Calculated properties

With HSE06, we obtain for an As substitutional on Al (As_Al) (next to 6 Al and 8 Ru) in Al3Ru2 [I4/mmm, no. 139] (doped with 3.7% arsenic) a density of states within about 0.4 eV of the Fermi energy of 0.186 states/eV per atom.
With r²SCAN, we obtain for a neutral Pd vacancy (6-fold site) in LaPd4B [P6/mmm] (36-atom cell) a density of states within about 0.4 eV of the Fermi energy of 0.385 states/eV per atom.
Calculations on CrRu [Pm-3m] with r2SCAN-L yield a density of states within about 0.4 eV of the Fermi energy of 1.379 states/eV per atom, a degree of spin polarisation around EF of 82.71 % and a largest on-site spin moment of 2.184 μB.
With TM, we obtain for Au substituting for Ag in SrScAg2 [P4/mmm] (1 in 16) a density of states within about 0.4 eV of the Fermi energy of 0.804 states/eV per atom.
Calculations on Sb substituting for Sn in Rh7Sn [Fm-3m] (1 in 4) with PBEsol yield a density of states within about 0.4 eV of the Fermi energy of 1.093 states/eV per atom.
Calculations on a neutral Al-on-As antisite (site 3 of 4) in In6AlP3As4 [Cm] (42-atom cell) with HSE12s yield a density of states within about 0.4 eV of the Fermi energy of 0.343 states/eV per atom.
With WC, we obtain for Sc substituting for Ca in Ca2LaIn9 [P4/mmm] (1 in 4) a density of states within about 0.4 eV of the Fermi energy of 0.506 states/eV per atom.
Calculations on Cl substituting for O (next to 2 Al) in Ca2MnAlO5 [Ima2] (1 in 20) with r²SCAN yield a density of states within about 0.4 eV of the Fermi energy of 0.036 states/eV per atom, a net spin magnetic moment per cell of 17 μB and a largest on-site spin moment of 3.634 μB.